Calculated properties

Task: estimate the ωB97M-V/C-PCM//B3LYP-D4 result for the aqueous cleavage of the Si-O bond of Si(OSiH3)2(SiH3)-OSiH3 (a cluster model of silicon's native oxide) by HF with H3O⁺ (associative reaction path, 1 M etchant as a preformed complex, 3 added explicit waters) (remark: this method missed its lab check).
Answer: Gibbs energy barrier at 25 °C (largest rise from the reactants or any minimum reached first) 72.8 kJ/mol and log10 of the Eyring rate per bond in s⁻¹ (25 °C, 1 mol/L of preassociated etchant) 0.0

Q: What does r2SCAN-D4/SMD//B3LYP-D4 give for the aqueous oxidation of the Si-H bond of Si(OSiH3)(SiH3)2-H (a cluster model of silicon's native oxide) by peracetic acid (3 further explicit waters, etchant at 1 mol/L, an alternative to the lowest path found, one-step oxidation) (remark: this method missed its lab check)?
A: The Gibbs energy barrier at 25 °C (largest rise from the reactants or any minimum reached first) is 73.0 kJ/mol.

Task: estimate the ωB97M-V/SMD//B3LYP-D4 result for the aqueous cleavage of the Hf-O bond of Hf(OH)3-OTi(OH)3 (a cluster model of doped or mixed HfO2) by H2O2 (keeping its O-O bond) (explicit solvation by 3 further H2O, 1 mol dm⁻³ etchant, mechanism in which the metal first coordinates the new ligand) (remark: this method missed its lab check; the metal has fewer neighbors than in many solids, so may react far more easily than its film; the metal may hold too few waters; ωB97M-V's barriers on metals are below measured ones; forms with a further bridge, which can be much lower, were left out).
Answer: Gibbs energy barrier at 25 °C (largest rise from the reactants or any minimum reached first, even off the path) 76.6 kJ/mol and log10 of the Eyring rate per bond in s⁻¹ (25 °C, 1 mol/L of etchant) -0.6

Task: estimate the LC-ωPBE-D3(BJ)/SMD//B3LYP-D4 result for acid hydrolysis of the Si–N bond in the silicon nitride cluster model Si(NHSiH3)(NH2)2-NHSiH3 by H3O⁺ in aqueous solution (3 additional explicit H₂O, etchant at 1 mol L⁻¹, alternative pathway (associative) rather than the lowest found) (remark: this method missed its lab check; ωB97M-V's Si-N barriers are far below those from measured etch rates).
Answer: Gibbs energy barrier at 25 °C (largest rise from the reactants or any minimum reached first) 74.2 kJ/mol

Q: What does ωB97M-V/SMD//B3LYP-D4 give for the aqueous cleavage of the Si-Ge bond of Si(GeH3)(OH)2-GeH3 (a cluster model of SiGe) by water (3 further explicit waters, in pure water, associative path) (remark: this method missed its lab check; ωB97M-V's barriers for Ge and SiGe are far above those from measured etch rates)?
A: The Gibbs energy barrier at 25 °C (largest rise from the reactants or any minimum reached first) is 78.3 kJ/mol and the log10 of the Eyring rate per bond in s⁻¹ (25 °C, in pure water) is -0.9.

Task: estimate the r2SCAN-D4/SMD//B3LYP-D4 result for the wet-etch step in which aqueous F⁻ together with NH4⁺ breaks the Si-O bond of Si(OSiH3)2F-OSiH3 (cluster model for SiO2) (reactants plus 3 explicit H2O, preformed etchant complex conc. 1 M, associative mechanism, alt. to lowest path found) (remark: this method missed its lab check).
Answer: Gibbs energy barrier at 25 °C (largest rise from the reactants or any minimum reached first) 67.1 kJ/mol

Q: What does ωB97M-V/C-PCM//B3LYP-D4 give for the aqueous cleavage of the Ge-O bond of Ge(OH)2F-OSiH3 (a cluster model of SiGe's oxide) by HF2⁻ (3 further explicit waters, etchant at 1 mol/L, associative path) (remark: this method missed its lab check)?
A: The Gibbs energy barrier at 25 °C (largest rise from the reactants or any minimum reached first) is 35.8 kJ/mol and the log10 of the Eyring rate per bond in s⁻¹ (25 °C, 1 mol/L of etchant) is 6.5.

Q: What does ωB97M-V/SMD//B3LYP-D4 give for the aqueous cleavage of the Si-O bond of Si(OH)-O at a bridgehead of the cage Si(OSiH2O)3SiH (a cluster model of SiO2) by HF2⁻ (3 additional explicit water molecules, 1 M etchant, associative mechanism) (remark: this method missed its lab check)?
A: The Gibbs energy barrier at 25 °C (largest rise from the reactants or any minimum reached first) is 41.2 kJ/mol, the log10 of the Eyring rate per bond in s⁻¹ (25 °C, 1 mol/L of etchant) is 5.6 and the log10 of the second-order Eyring rate constant per bond in L mol⁻¹ s⁻¹ (25 °C, dilute limit) is 5.6.

Q: What does LC-ωPBE-D3(BJ)/SMD//B3LYP-D4 give for the aqueous cleavage of the Si-C bond of Si(OH)3-CH2CH2SiH3 (a cluster model of SiC or SiCO) by water (3 further explicit waters, in pure water, an alternative to the lowest path found, dissociative path) (remark: this method missed its lab check)?
A: The Gibbs energy barrier at 25 °C (largest rise from the reactants or any minimum reached first) is 208.2 kJ/mol.

Q: What does LC-ωPBE-D3(BJ)/SMD//B3LYP-D4 give for the solution-phase oxidation by HO2⁻ of the Si–Ge linkage in SiH2F–GeH3 (a cluster mimicking SiGe, with water as solvent) (alternative path (not the lowest found) via multi-step oxidation, 3 extra explicit waters, 1 M etchant) (remark: this method missed its lab check; rough, as a constrained structure stands in for a saddle; ωB97M-V's barriers for Ge and SiGe are far above those from measured etch rates)?
A: The Gibbs energy barrier at 25 °C (largest rise from the reactants or any minimum reached first) is 55.1 kJ/mol.

Q: What does r2SCAN-D4/SMD//B3LYP-D4 give for the aqueous cleavage of the Ge-O bond of Ge(OH)3-OSiH3 (a cluster model of SiGe's oxide) by HO2⁻ (keeping its O-O bond) (3 additional explicit water molecules, 1 M etchant, associative mechanism) (remark: this method missed its lab check)?
A: The Gibbs energy barrier at 25 °C (largest rise from the reactants or any minimum reached first) is 40.9 kJ/mol and the log10 of the Eyring rate per bond in s⁻¹ (25 °C, 1 mol/L of etchant) is 5.6.

Q: What does PBE0-D3(BJ)/SMD//B3LYP-D4 give for the aqueous cleavage of the Ge-Si bond of Ge(SiH3)3-SiH3 (a cluster model of SiGe) by HF2⁻ (3 further explicit waters, etchant at 1 mol/L, direct path with no adduct) (remark: this method missed its lab check; ωB97M-V's barriers for Ge and SiGe are far above those from measured etch rates)?
A: The Gibbs energy barrier at 25 °C (largest rise from the reactants or any minimum reached first) is 187.3 kJ/mol and the log10 of the Eyring rate per bond in s⁻¹ (25 °C, 1 mol/L of etchant) is -20.0.

Q: What does r2SCAN-D4/SMD//B3LYP-D4 give for F⁻-induced Si–Si bond scission in the silicon model cluster Si(SiH3)2(OH)–SiH3 in water (3 additional explicit water molecules, 1 M etchant, associative mechanism) (remark: this method missed its lab check)?
A: The Gibbs energy barrier at 25 °C (largest rise from the reactants or any minimum reached first) is 71.6 kJ/mol and the log10 of the Eyring rate per bond in s⁻¹ (25 °C, 1 mol/L of etchant) is 0.3.

Q: What does PBE0-D3(BJ)/SMD//B3LYP-D4 give for the aqueous cleavage of the Si-Si bond of Si(OSiH3)(SiH3)2-SiH3 (a cluster model of silicon under its native oxide) by water (competing associative path, not the lowest found, 3 extra explicit waters, pure water) (remark: this method missed its lab check)?
A: The Gibbs energy barrier at 25 °C (largest rise from the reactants or any minimum reached first) is 117.7 kJ/mol.

Q: What does ωB97M-V/SMD//B3LYP-D4 give for the oxidation of Si(OH)3–GeH3 (SiGe model cluster) at the Si–Ge bond by CH3COOOH(aq) (concerted oxidation pathway, an alternative to the lowest one located, 3 additional explicit waters, etchant concentration 1 mol/L) (remark: this method missed its lab check; ωB97M-V's barriers for Ge and SiGe are far above those from measured etch rates)?
A: The Gibbs energy barrier at 25 °C (largest rise from the reactants or any minimum reached first) is 92.3 kJ/mol.

Q: What does LC-ωPBE-D3(BJ)/SMD//B3LYP-D4 give for the aqueous cleavage of the W-O bond of WO2(OH)-OWO2OH (a cluster model of WO3) by NH2OH (by its O) (3 further explicit waters, etchant at 1 mol/L, an alternative to the lowest path found, a path on which the metal first binds the new group) (remark: this method missed its lab check; the metal has fewer neighbors than in many solids, so may react far more easily than its film; the metal may hold too few waters; ωB97M-V's barriers on metals are below measured ones; forms with a further bridge, which can be much lower, were left out)?
A: The Gibbs energy barrier at 25 °C (largest rise from the reactants or any minimum reached first) is 79.8 kJ/mol.